compound  system  functional  remark  spin-only total magnetic moment of the supercell, charge state -4 [Bohr magnetons]  nearest-neighbor distance of the C atom, to C, charge state -4 [Å]  Q(C) from IAO analysis, charge state -4 [e]
C interstitial defect in the vicinity of the nitrided SiO2/4H-SiC{0001} polar-face interface  0.6 Å into the amorphous SiO2 from interface 2, the C face, (000-1), of 4H-SiC against nitrided SiO2, bonded to 1 C + 3 Si at charge +2, bonded to 1 C + 2 Si at charge -4  HSE06  one site in one model; its rebonding leaves an atom further out short of a bond; the defect moves or rebonds away from this site  0.00  1.486  -1.00